WMoTe4, sheet; LDA; density of states within about 0.2 eV of the Fermi energy: 0.166 states/eV per atom
L12 Pt3Fe [Pm-3m]; PW91 (remark: not the ground state); density of states within about 0.2 eV of the Fermi energy: 1.214 states/eV per atom; average v_F: 2.980 10⁵ m/s; spin polarization near E_F: -38.58 %; Hill-averaged shear modulus G_H: 76.44 GPa; Young's modulus (Voigt–Reuss–Hill average): 205.8 GPa; C11: 297.1 GPa
millerite (NiS) [R3m, rhombohedral], +2% biaxial strain in the (0001) plane; PBEsol; density of states within about 0.2 eV of the Fermi energy: 0.495 states/eV per atom; E(ε) − E(0): 7.735 meV per atom; direction-averaged in-plane stress σ_ip (positive for tension): 4.680 GPa
trigonal CuNiSb2 [P-3m1, trigonal]; LDA; density of states within about 0.2 eV of the Fermi energy: 0.398 states/eV per atom; average v_F: 7.024 10⁵ m/s
tetragonal OP2Se2 [P4/nmm, tetragonal], on the lattice of As2OSe2; r2SCAN+rVV10 (remark: doubtful); density of states within about 0.2 eV of the Fermi energy: 0.084 states/eV per atom
orthorhombic Ge2Ni2Pt3Si3 [Cmmm, orthorhombic]; PBE; density of states within about 0.2 eV of the Fermi energy: 0.407 states/eV per atom
tetragonal FeMn2Ni [P4/mmm, tetragonal], -1.5% biaxial strain in the (100) plane; PBE; density of states within about 0.2 eV of the Fermi energy: 0.970 states/eV per atom; average v_F: 2.382 10⁵ m/s; spin polarization near E_F: 26.27 %; largest on-site spin moment: 2.713 μ_B
Nb2PdSe6, 2D form; r2SCAN; density of states within about 0.2 eV of the Fermi energy: 0.153 states/eV per atom
orthorhombic AgSbSn8 [C222, orthorhombic]; r2SCAN (remark: doubtful); density of states within about 0.2 eV of the Fermi energy: 0.488 states/eV per atom
orthorhombic Al6NbTi [Cmmm, orthorhombic]; PBEsol; density of states within about 0.2 eV of the Fermi energy: 0.316 states/eV per atom
B2 CoFe [Pm-3m, cubic]; PBEsol; density of states within about 0.2 eV of the Fermi energy: 0.761 states/eV per atom; average v_F: 3.691 10⁵ m/s; spin polarization near E_F: -58.29 %; largest on-site spin moment: 2.722 μ_B; energy difference ΔE with respect to the C2/m phase: -37.90 meV per atom; vs experiment: ordered moment 3.05 μB (ordered CsCl type, for Fe, approximate)
tetragonal LaO2SeTi [P4/mmm, tetragonal]; vdW-DF-C09; density of states within about 0.2 eV of the Fermi energy: 0.387 states/eV per atom
gamma-CuTi-type AgZr; r2SCAN; density of states within about 0.2 eV of the Fermi energy: 0.542 states/eV per atom; average v_F: 5.054 10⁵ m/s; Hill-averaged shear modulus G_H: 51.33 GPa; Young's modulus (Voigt–Reuss–Hill average): 134.1 GPa; C11: 158.9 GPa; C12: 92.22 GPa
monoclinic ordered Hf0.4Ti0.6N [C2/m, monoclinic], -1% biaxial strain in the (001) plane; SCAN; density of states within about 0.2 eV of the Fermi energy: 0.393 states/eV per atom
orthorhombic N2VW [Pmm2, orthorhombic]; PBE+rVV10L; density of states within about 0.2 eV of the Fermi energy: 0.481 states/eV per atom; average v_F: 3.836 10⁵ m/s
tetragonal Ba2HfTe4 [I4/mmm, tetragonal]; PBEsol (remark: doubtful); density of states within about 0.2 eV of the Fermi energy: 0.099 states/eV per atom
RhCuAl4 [I422], +2% uniaxial strain along [001], other dimensions held; PBEsol (remark: doubtful: the k-mesh, or the interpolation on it, may be too coarse); density of states within about 0.2 eV of the Fermi energy: 0.390 states/eV per atom
rhombohedral Nb4Te3 [R-3m, rhombohedral]; LDA; density of states within about 0.2 eV of the Fermi energy: 1.035 states/eV per atom
hexagonal NbReS2Se2 [P-6m2, hexagonal]; rev-vdW-DF2; density of states within about 0.2 eV of the Fermi energy: 0.740 states/eV per atom; spin polarization near E_F: 11.90 %; largest on-site spin moment: 0.278 μ_B
cubic Sb2Zn3 [Pn-3m, cubic]; PBE+rVV10L (remark: doubtful); density of states within about 0.2 eV of the Fermi energy: 0.258 states/eV per atom
cubic Cl6K2W [Fm-3m, cubic]; PBEsol; density of states within about 0.2 eV of the Fermi energy: 1.060 states/eV per atom
CuIn [R-3m]; PBEsol; density of states within about 0.2 eV of the Fermi energy: 0.399 states/eV per atom; energy difference ΔE with respect to the P3m1 phase: -41.84 meV per atom
MoReS4, sheet, +1.6% biaxial strain in its plane; PBEsol; density of states within about 0.2 eV of the Fermi energy: 0.585 states/eV per atom; E(ε) − E(0): 5.441 meV per atom; average in-plane stress σ_2D (+ tensile, − compressive): 1.712 N/m
tetragonal ordered Si0.5Ge0.5 [I-4m2, tetragonal], on the lattice of SiSn; LDA (VWN); density of states within about 0.2 eV of the Fermi energy: 0.488 states/eV per atom; average v_F: 11.15 10⁵ m/s